At the DFT-PBEsol level, AlIn3Sb4 (space group P-43m) shows an average volume per atom of 33.2 Å³ per atom. According to DFT-PBE, the (10-10) RuNi surface (space group R-3m, No. 166) (6.0 Å film) has an average nearest-neighbor distance of 2.503 Å, a film thickness (nucleus to nucleus) of 5.075 Å and a shortest interatomic contact of 2.441 Å. At the PW91 level, a hydrogen dopant on a carbon site in CSi7 (space group R3m, No. 160) (1 in 4) (remark: doubtful: it includes the strain energy of another functional's geometry) shows a substitution energy E_sub of -1.36 eV. According to DFT (r2SCAN), SrCaIr3O8 (space group R3m) has a D(E) averaged from about 0.4 eV below to about 0.4 eV above EF of 0.444 states/eV per atom.